DFT results

At the SevenNet-0 (machine-learned potential) level, monoclinic Sc5AlN6 (scandium aluminum nitride) (C2/m) ((001) plane strained biaxially by +1%) shows a volume of 11 Å³ per atom.